DFT (PBE) predicts that SrAg4SbBi (space group R3m) (remark: doubtful: it includes the strain energy of another functional's geometry) has a formation energy of -0.24 eV/atom.
optB88-vdW predicts that ZrMoCN (space group R3m, no. 160) (remark: doubtful: it includes the strain energy of another functional's geometry) has a formation energy of -0.99 eV/atom.
DFT (PBE) gives RhCu<sub>2</sub> (space group I4/mmm, no. 139) a formation energy of 0.07 eV/atom.
DFT (PBEsol) gives KLaNb<sub>2</sub>O<sub>6</sub> (space group P4/mmm, no. 123) a formation energy of -2.87 eV/atom.
PET-OMat-S (machine-learned potential) gives SnSi<sub>4</sub> (space group R3m, no. 160) a formation energy of 0.13 eV/atom.
DFT (r2SCAN) predicts that HfSeO<sub>5</sub> (space group Pnma, no. 62) (remark: doubtful: it includes the strain energy of another functional's geometry) has a formation energy of -1.93 eV/atom.
DFT (PBEsol) predicts that NbMo (space group P2/m, no. 10) has a formation energy of -0.07 eV/atom.
optB88-vdW predicts that WHfSSe<sub>3</sub> (space group P3m1, no. 156) (remark: doubtful: it includes the strain energy of another functional's geometry) has a formation energy of -0.92 eV/atom.
PBE+U predicts that KNiHfF<sub>7</sub> (space group Cmcm, no. 63) has a formation energy of -3.44 eV/atom.
MACE-MPA-0 (machine-learned potential) predicts that YScH<sub>6</sub>O<sub>6</sub> (space group P-6, no. 174) has a formation energy of -2.03 eV/atom.
DFT (PBE) gives Tb<sub>4</sub>Mn<sub>5</sub>Co<sub>3</sub> (space group P6<sub>3</sub>/mmc, no. 194) a formation energy of 0.00 eV/atom.
DFT (PBEsol) gives RuNiSi<sub>4</sub> (space group R-3m, no. 166) a formation energy of -0.41 eV/atom.
DFT-LDA gives Hf2CTe2 (space group I4/mmm) a formation energy of -0.47 eV/atom.
DFT (PBEsol) gives Cu<sub>2</sub>Co<sub>3</sub>Ni<sub>3</sub> (space group P4mm, no. 99) a formation energy of 0.09 eV/atom.
SCAN gives Au2HgInSn (space group P-6m2) (remark: doubtful: it includes the strain energy of another functional's geometry) a formation energy of -0.19 eV/atom.
DFT (PBE) predicts that Li2VNbO6 (space group R3) has a formation energy of -2.45 eV/atom.
DFT-LDA gives HfSnTe4 (space group P2/m) (remark: doubtful: it includes the strain energy of another functional's geometry) a formation energy of -0.40 eV/atom.
DFT (r2SCAN) predicts that Sn7C (space group Amm2) has a formation energy of 0.44 eV/atom.
PBE+U predicts that CsVS<sub>2</sub>O<sub>6</sub> (space group Cc, no. 9) has a formation energy of -2.03 eV/atom.
MACE-MPA-0 (machine-learned potential) predicts that Mg<sub>3</sub>Cu<sub>4</sub>O<sub>7</sub> (space group R3m, no. 160) has a formation energy of -1.48 eV/atom.
DFT (PBEsol) predicts that MgCdHfGeO6 (space group R3) has a formation energy of -2.40 eV/atom.
LAK gives HfPdSe<sub>4</sub> (space group P2/m, no. 10) (remark: doubtful: it includes the strain energy of another functional's geometry) a formation energy of -0.77 eV/atom.
AM05 gives Mg2SnSiO6 (space group Cm) a formation energy of -2.24 eV/atom.
DFT (PBEsol) gives InCu<sub>2</sub> (space group P-3m1, no. 164) a formation energy of 0.28 eV/atom. Experiment gives InCu2 (η, P63/mmc) a formation enthalpy of -0.0829 eV/atom.